At the DFT (PBEsol) level, Ba4Ge3O10 in I4/mmm, No. 139 (uniaxial [110] strain of +0.75%) shows a lowest zone-center optical phonon frequency (negative if imaginary) of 64.18 cm^-1.
At the DFT (PBEsol) level, indium phosphate in Cmmm, No. 65 (remark: doubtful: two programs disagree under PBEsol) shows a lowest zone-center optical phonon frequency (negative if imaginary) of -51.24 cm^-1.
According to rev-vdW-DF2, Zr2SiPTe2 in P-4m2, No. 115 has a lowest zone-center optical phonon frequency (negative if imaginary) of 64.19 cm^-1.
At the PET-OMAD-S (machine-learned potential) level, CuCdGaS3 in Cm (-3% biaxial strain in the (001) plane) shows a lowest zone-center optical phonon frequency (negative if imaginary) of 53.71 cm^-1.